First-principles data

optB88-vdW//r²SCAN+rVV10 predicts that the reaction MoOF4 → MoOF4* (between the inhibitors) at a full inhibitor layer of butanethiol (bound by BuSH → C4H9S* + ½ H2; 5.6 per nm²), less one molecule per cell, on bare TiN(100) surface (supercell area of 1.78 nm²) (remark: not checked against measurements; other bonds change too; the reference layer relaxed to a lower form) has an E(adsorbed products) − E(separated reactants) of -1.69 eV.
RPBE//rev-vdW-DF2 gives the reaction Mo(N(CH3)2)4* → Mo(N(CH3)2)3* + N(CH3)2* on Mo(111) (remark: this method puts whole depositions too far uphill) a reaction energy relative to isolated adsorbed species, without coadsorbate interactions of -3.34 eV.